formula, space group, case, functional, mean linear thermal expansion coefficient from 300 to 1000 K by molecular dynamics with a universal interatomic potential [10⁻⁶/K]
Ag₂BiGeO₅, P-1, temperature: 1000, "PET-MAD, by classical dynamics", 15.2